Calculated properties

formula; space group; case; theory; remark; result
monoclinic Pt₄AuZn₁₀; C2/m, no. 12; neutral antisite gold on the platinum sublattice (site 1 of 2), 45-atom host supercell, chemical potentials taken from the elemental phases; DFT (PBEsol); -; energy of formation 0.55 eV
Zr2Sn; Pnma; -; HSE06 hybrid DFT; doubtful: it includes the strain energy of another functional's geometry; ΔEf -0.55 eV atom⁻¹
Y2BiO2; I4/mmm; Cl substituting for O, 1 in 10; DFT (PBEsol); -; energy of substitution 4.19 eV
monoclinic Cu₂HgSiSSe₃; Cm, no. 8; (010) face, film thickness 4.0 Å; DFT (PBEsol); -; electron affinity χ 4.46 eV